{"compound": "Y4CoCu3", "space_group": "P4/mmm", "method": "DFT-r2SCAN", "bulk modulus B [GPa]": 74}
{"compound": "C16H30Al2N2O2", "space_group": "P-1", "method": "r2SCAN+rVV10", "bulk modulus B [GPa]": 12}
{"compound": "La2MgCrO6", "space_group": "P-1", "method": "r2SCAN+U", "bulk modulus B [GPa]": 165}
{"compound": "TiFeSi", "space_group": "P-62m", "method": "DFT-r2SCAN", "bulk modulus B [GPa]": 159}